First-principles data

| compound | symmetry | case | method | remark | result |
|---|---|---|---|---|---|
| (101) surface of α-cristobalite SiO2 with a single-silanol density of 4.9 nm⁻² | - | C atom (in C8H21HfN2O; bonded to 2 H, N and C; one of 4 alike) of the adsorbed product of the step O-Hf(NEt2)3* + H2O → O-Hf(NEt2)2(OH)* + HNEt2 (earlier: Hf(NEt2)4 binds at O-H and loses NEt2 as HNEt2), coverage 0.61 × 10¹⁴ cm⁻² | HSE06 ΔSCF on r²SCAN+rVV10 geometries | not checked against measurements; the product may have lower forms | core-level C 1s binding-energy shift (relative to C bonded to 2 H, N and C in gaseous Hf(NEt2)4, a mean over 8 such atoms) -0.13 eV |
| gaseous ethyldimethylamine (NEtMe2) | - | C atom (bonded to 3 H and C), isolated molecule | CCSD(T) with a fixed core hole on r²SCAN+rVV10 geometries | - | C 1s core-level shift with respect to C bound to 4 H atoms in gaseous CH4 -0.33 eV |
| h-BN | - | carbon–carbon complex (C_N–C_B), at the measured lattice, charge 0, atom: C with 1 C at 1.37 Å and 2 B at 1.50 Å, part of the defect | PBEsol ΔSCF on r²SCAN geometries | such values missed their lab check | C 1s binding energy minus that of carbon substituting for nitrogen in charge state -1 2.74 eV |
| clean (100) facet of the cubic polymorph of TaN (distorted structure) | - | C atom (in CH3O; bonded to 3 H and O) of reacted SiMe3(OMe) (split into C3H9Si (on N) and CH3O (on Ta)), coverage 0.65 × 10¹⁴ cm⁻² | RPBE ΔSCF on r²SCAN+rVV10 geometries | not checked against measurements; the thin slab distorts; the surface is metastable, as it has a lower form; the slab is probably too thin, so it may be 0.4 eV off; other products may be lower | core-level C 1s binding-energy shift (relative to C bonded to 3 H and O in gaseous SiMe3(OMe), after adding the adsorbate-free surface's work function) -2.18 eV |
| amorphous HfO2 with 6.7 OH groups/nm² | - | C atom (in a molecule with no bond to the surface; bonded to H and 2 C; one of 2 alike) of intact adsorbed thiophene, coverage 0.84 × 10¹⁴ cm⁻² | HSE06 ΔSCF on r²SCAN+rVV10 geometries | not checked against measurements; one small patch, and a learned potential made the glass | core-level C 1s binding-energy shift (relative to C bonded to H and 2 C in gaseous thiophene) -0.97 eV |
| β-Si3N4(0001) with 6.0 OH and 6.0 NH per nm² | - | C atom (bonded to 3 H and Ga; one of 3 alike) of intact adsorbed GaMe3, coverage 0.67 per nm² | HSE06 ΔSCF on r²SCAN+rVV10 geometries | not checked against measurements; the surface is metastable, as it has a lower form | ΔBE(C 1s) vs. C bonded to 3 H and Ga in GaMe3(g) -0.78 eV |
| Si0.5Ge0.5(100), with OH on each dimer's Si and H on its Ge, on alternate sides of the row | - | C atom (in C4F6; bonded to 2 F and C, and to Si of the surface) of reacted hexafluorobutadiene (inserted into a surface Ge-Si bond), coverage 0.82 per nm² | r²SCAN ΔSCF on r²SCAN+rVV10 geometries | not checked against measurements; one random arrangement of the alloy; other products may be lower | C 1s BE shift (reference: C attached to C and 2 F in C4F6 vapor) -2.99 eV; initial-state contribution to the C 1s core-level shift relative to C bonded to 2 F and C in gas-phase C4F6 -0.99 eV; C 1s BE shift due to final-state effects (ref. C bound to 2 F and C in C4F6 vapour) -2.00 eV |
| chlorinated α-Al2O3(0001) (5.1 terminal Cl/nm², 5.1 bridging OH/nm²) | - | C atom (in C2H5Zn; bonded to 3 H and C) of the adsorbed product of the step O-H* + ZnEt2 → O-ZnEt* + C2H6, coverage 0.73 × 10¹⁴ cm⁻² | HSE06 ΔSCF on r²SCAN+rVV10 geometries | not checked against measurements; the product may have lower forms | C 1s CLS referenced to C bonded to 3 H and C in the free ZnEt2 molecule -0.45 eV |
| bare Ru(0001) surface | - | C atom (bonded to H and C, and to 3 Ru of the surface) of intact adsorbed dicobalt hexacarbonyl tert-butylacetylene, coverage 0.63 × 10¹⁴ cm⁻² | r²SCAN ΔSCF on r²SCAN+rVV10 geometries | not checked against measurements; partly dissociated, with a bond stretched by over 18% | core-level C 1s binding-energy shift (relative to C bonded to H, C and 2 Co in gaseous CCTBA, after adding the adsorbate-free surface's work function) -1.16 eV; initial-state part of the C 1s shift (relative to C bonded to H, C and 2 Co in gaseous CCTBA, after adding the adsorbate-free surface's work function) 1.14 eV; final-state (screening) part of the C 1s shift (relative to C bonded to H, C and 2 Co in gaseous CCTBA, after adding the adsorbate-free surface's work function) -2.30 eV |
| bare Ir(111) | - | C atom (in C14H17Ru; bonded to C and Ru, and to 3 Ir of the surface) of reacted Ru(EtCp)2 (split into C14H17Ru (on Ir) and H (on Ir)), coverage 0.98 per nm² | r²SCAN ΔSCF on r²SCAN+rVV10 geometries | not checked against measurements; other products may be lower | core-level C 1s binding-energy shift (relative to C bonded to H, 2 C and Ru in gaseous Ru(EtCp)2, the higher in binding energy of 2 such, after adding the adsorbate-free surface's work function) -0.14 eV; initial-state part of the C 1s shift (relative to C bonded to H, 2 C and Ru in gaseous Ru(EtCp)2, the higher in binding energy of 2 such, after adding the adsorbate-free surface's work function) 2.99 eV; final-state (screening) part of the C 1s shift (relative to C bonded to H, 2 C and Ru in gaseous Ru(EtCp)2, the higher in binding energy of 2 such, after adding the adsorbate-free surface's work function) -3.13 eV |
| bare (100) face of MgO | - | C atom (bonded to 2 H, C and Ga; one of 3 alike) of intact adsorbed GaEt3, coverage 0.71 × 10¹⁴ cm⁻² | HSE06 ΔSCF on r²SCAN+rVV10 geometries | not checked against measurements | core-level C 1s binding-energy shift relative to C bonded to 2 H, C and Ga in gaseous GaEt3 -1.53 eV |
| bare (110) face of RuAl | - | C atom (in C14H17Ru; bonded to H and 2 C, and to Ru of the surface) of reacted Ru(EtCp)2 (split into C14H17Ru (on Al and Ru) and H (on Ru)), coverage 1.00 × 10¹⁴ cm⁻² | PBEsol ΔSCF on r²SCAN+rVV10 geometries | not checked against measurements; other products may be lower | core-level C 1s binding-energy shift (relative to C bonded to H, 2 C and Ru in gaseous Ru(EtCp)2, the higher in binding energy of 2 such, after adding the adsorbate-free surface's work function) -1.24 eV |
| bare (10-10) face of GaN | - | C atom (bonded to F and 2 C, and to Ga of the surface; one of 2 alike) of intact adsorbed hexafluorobutadiene, coverage 1.01 × 10¹⁴ cm⁻² | PBEsol ΔSCF on r²SCAN+rVV10 geometries | not checked against measurements | C 1s ΔBE relative to C bonded to 2 C and F in the isolated gas-phase C4F6 molecule -3.00 eV |
| hydroxylated anatase TiO2(001), with 4.7 terminal OH per nm² | - | C atom (in C4H8O; bonded to 2 H and 2 C; one of 2 alike) of reacted butanal (turned into C4H9O2 (with OH from the slab, on Ti)), coverage 0.78 per nm² | PBEsol ΔSCF on r²SCAN+rVV10 geometries | not checked against measurements; the real surface's full reconstruction is left out; other products may be lower | core-level C 1s binding-energy shift (relative to C bonded to 2 H and 2 C in gaseous butanal, a mean over 2 such atoms) -1.02 eV |
| amorphous InGaZnO4 with 6.9 OH per nm² | - | C atom (bonded to 2 H, C and Zn; one of 2 alike) of intact adsorbed ZnEt2, coverage 0.43 per nm² | HSE06 ΔSCF on r²SCAN+rVV10 geometries | not checked against measurements; one small patch, and a learned potential made the glass; the surface is metastable, as it has a lower form | ΔEB(C 1s) vs. C bonded to 2 H, C and Zn in the free ZnEt2 molecule -1.20 eV |
| SiO2 on 4H-SiC(0001) and (000-1) | - | C atom (bonded to 1 H at 1.09 Å and 3 Si at 1.86 to 1.87 Å; bonded to the added H; 3.9 Å into the 4H-SiC from the interface at the Si face (0001) of 4H-SiC) at a Si vacancy with added 2 H (charge 0; 3.0 Å into the 4H-SiC from the interface at the Si face (0001) of 4H-SiC) in a stack | PBEsol ΔSCF on HSE06 geometries | atoms' shifts narrowly missed their lab check; one small model of the interface | C 1s XPS peak shift toward higher binding energy relative to the mean line inside defect-free 4H-SiC -0.10 eV; C 1s ΔBE (initial-state part, ref. mean BE inside 4H-SiC without the defect) -0.32 eV; core-hole screening component of the carbon 1s XPS shift from the mean peak position inside the 4H-SiC without the defect 0.22 eV |
| Ge(100)-(2×1):H with H–Ge–Ge–H dimers | - | C atom (in C5H5Mg; bonded to H, 2 C and Mg; one of 5 alike) of the adsorbed product of the step Ge-H* + MgCp2 → Ge-Mg(C5H5)* + CpH, coverage 0.78 × 10¹⁴ cm⁻² | HSE06 ΔSCF on r²SCAN+rVV10 geometries | not checked against measurements; the product may have lower forms | ΔEB(C 1s) relative to C bound to H, 2 C and Mg in the free Mg(C5H5)2 molecule -0.47 eV |
| gaseous ethanol (EtOH) | - | C atom (bonded to 2 H, O and C), in the isolated-molecule limit | CCSD(T) with a fixed core hole on r²SCAN+rVV10 geometries | - | C 1s core-level shift with respect to C bound to 4 H atoms in gaseous CH4 1.46 eV |
| Mo(110)-(2×1) with 0.5 ML of O in threefold hollow sites | - | C atom (bonded to H and 2 C; one of 2 alike) of intact adsorbed (benzene)(1,3-cyclohexadiene)ruthenium, coverage 0.89 × 10¹⁴ cm⁻² | r²SCAN ΔSCF on r²SCAN+rVV10 geometries | not checked against measurements; partly dissociated, with a bond stretched by over 18%; at best metastable, as a reacted form is lower | core-level C 1s binding-energy shift (relative to C bonded to H, 2 C and Ru in gaseous Ru(C6H6)(chd), a mean over 6 such atoms, after adding the adsorbate-free surface's work function) -1.42 eV; initial-state part of the C 1s shift (relative to C bonded to H, 2 C and Ru in gaseous Ru(C6H6)(chd), a mean over 6 such atoms, after adding the adsorbate-free surface's work function) 0.60 eV; final-state (screening) part of the C 1s shift (relative to C bonded to H, 2 C and Ru in gaseous Ru(C6H6)(chd), a mean over 6 such atoms, after adding the adsorbate-free surface's work function) -2.02 eV |
| bare Cu(111) surface | - | C atom (bonded to 2 H and 2 C) of intact adsorbed (3-dimethylaminopropyl)dimethylindium, coverage 1.14 × 10¹⁴ cm⁻² | RPBE ΔSCF on r²SCAN+rVV10 geometries | not checked against measurements; partly dissociated, with a bond stretched by over 18%; at best metastable, as a reacted form is lower | core-level C 1s binding-energy shift (relative to C bonded to 2 H and 2 C in gaseous InMe2(dmp), after adding the adsorbate-free surface's work function) -1.42 eV |
| bare Ti(0001) surface | - | C atom (in C6H12NSi2; bonded to 3 H and Si; C-Si 1.87 Å; one of 2 alike) of reacted SiMe3(NHSiMe3) (split into C6H12NSi2 (on Ti) and 7 × H (on Ti)), coverage 0.84 × 10¹⁴ cm⁻² | PBEsol ΔSCF on r²SCAN+rVV10 geometries | not checked against measurements; other products may be lower; the hole is probably overscreened in this small cell; a charge-transfer final state, so the main line may lie higher | core-level C 1s binding-energy shift (relative to C bonded to 3 H and Si in gaseous SiMe3(NHSiMe3), after adding the adsorbate-free surface's work function) -0.71 eV |
| NH2/H-terminated Si(100)-(2×1) (one of each per dimer, all NH2 on the same side of the dimer row) | - | C atom (in C4F6; bonded to 2 F and C, and to N of the surface; one of 2 alike) of reacted hexafluorobutadiene (turned into C4H4F6N2 (with H4N2 from the slab, on Si)), coverage 0.85 × 10¹⁴ cm⁻² | HSE06 ΔSCF on r²SCAN+rVV10 geometries | not checked against measurements; other products may be lower | C 1s BE shift (reference: C attached to C and 2 F in C4F6 vapor) -1.52 eV |
| HfZrO4 | Pc | tantalum–carbon complex (Ta_Hf–C_O), polar orthorhombic phase, Hf and Zr in alternate (001) planes, charge -1, on the O site with 2 Hf at 2.12 to 2.24 Å and 2 Zr at 2.15 to 2.26 Å, atom: C with 1 Ta at 1.94 Å, 2 Zr at 2.15 to 2.22 Å and 1 Hf at 2.22 Å, part of the defect | PBEsol ΔSCF on r²SCAN geometries | such values missed their lab check | C 1s binding energy minus that of carbon substituting for oxygen in charge state -2 0.61 eV |
| bare (110) face of GaAs | - | C atom (bonded to 3 H and C) of intact adsorbed Pt(MeCp)Me3, coverage 0.74 × 10¹⁴ cm⁻² | HSE06 ΔSCF on r²SCAN+rVV10 geometries | not checked against measurements; partly dissociated, with a bond stretched by over 18% | core-level C 1s binding-energy shift (relative to C bonded to 3 H and C in gaseous Pt(MeCp)Me3) -0.87 eV |